| Crystal | Symmetry | System | Method | Remark | Result |
|---|---|---|---|---|---|
| amorphous 5:1:6 indium-gallium-zinc oxide | - | O atom (bonded to 4 Zn; 3.91 Å from the defect) at interstitial H (charge -1; as H on metal; nearest metals Zn at 1.7 Å, In at 1.9 Å, Zn at 2.2 Å, Zn at 3.3 Å and In at 3.5 Å) | LAK on r²SCAN geometries | such values missed their lab check; a learned potential made the glass; usually not the lowest form at this charge | C_Q (e²qQ/h) of ¹⁷O 2.30 MHz |
| amorphous SiBCN (hydrogen content 8 at.%, cell composition Si<sub>28</sub>B<sub>24</sub>N<sub>54</sub>C<sub>8</sub>H<sub>10</sub>) | - | reaction B-C + HBr → B-Br + H-C of one molecule with one B-C bond, at one 1.72 Å bond picked for a low transition state, with the attacked B bonded to 1 N and 2 C, and the leaving C to 4 B at angles of 87°, 109° and 119° to the bond, in the product | r²SCAN+rVV10 | the glass is a bond-switching model; the molecule splits at another bond first | d(B–C) between the attacked and leaving atoms 2.90 Å; d(B–Br) between the attacked atom and the Br from the molecule 2.01 Å; distance d(Br–H) between the molecule's Br and the H being transferred 2.62 Å; distance between the leaving C and the transferred H 1.11 Å |
| bare Rh(111) | - | band of the C-O stretch of O bonded to C and Rh (one mode per cell) at the reacting site after the step CoCp(CO)2 → Co(C5H5)(CO)* + CO*, 1.0 nm² cell | rev-vdW-DF2 | not checked against measurements; the product may have lower forms | IR intensity per cell with the field normal to the surface 14 km/mol |
| β-Si<sub>3</sub>N<sub>4</sub> | No. 176 | carbon replacing nitrogen paired with boron replacing silicon, on the N site with 3 Si neighbours at a mean 1.73 Å, net spin 0 μB at charge +2 and 1 μB at charge +1 | HISS | this method missed its lab check | (1+/2+) level relative to the valence band maximum 0.56 eV; (1+/2+) level's depth below the conduction band minimum 6.07 eV |
| gaseous LaH(OiPr)2 | - | name: hydridodiisopropoxolanthanum | binary-encounter-Bethe (BEB) theory on Hartree-Fock orbitals with an ωB97M-V threshold | not checked against measurements | maximum total electron ionization cross section σ<sub>max</sub> 24.8 Å²; incident electron energy at maximum ionization cross section 76 eV |
| hydroxylated hexagonal La2O3(0001), with 10.0 OH per nm² | - | surface O atom (bonded to 2 La, and to Al of the adsorbate; accepting an H bond from O; 0.4 Å below the adsorbate-free surface's top heavy atom) beside the adsorbed product of the step O-H* + O-AlMe2* → (O)2AlMe* + CH4 (earlier: AlMe3 monomer binds at O-H and loses Me as CH4), coverage 0.83 per nm² | PBEsol ΔSCF on r²SCAN+rVV10 geometries | its lab check passed, but had no case like this; one of several forms of this termination; the surface is metastable, as it has a lower form; the product may have lower forms; a little less sure, as it converged slowly | BE(O 1s) relative to E<sub>vac</sub> of the surface prior to adsorption (single-line experimental calibration) 532.77 eV |
| Au(100) + 17.8 Cl/nm² (adsorbed on the bare surface) | - | 1.34 nm² cell | r²SCAN+rVV10 | a lower structure may exist; a rebuilt layer, which a real surface needn't reach | mean net Bader charge on added Cl coordinated to 2 Au and lying more than 0.6 Å below at least one of them -0.37 e; mean bond length d_Cl–Au of an added Cl atom bound to 2 Au with at least one of them over 0.6 Å higher than itself 2.425 Å |
| pristine (111) facet of Pd | - | ordered monolayer of the carboxylic acid C19H38O2 (R-COOH → RCOO* + ½ H2, R = octadecyl), 3.81 molecules per nm², 1 per cell | r²SCAN+rVV10 on rev-vdW-DF2 geometries | this kind of calculation missed its lab check; r2SCAN+rVV10's magnetism here may be an artefact; such changes were mostly too negative | ΔΦ -1.00 eV |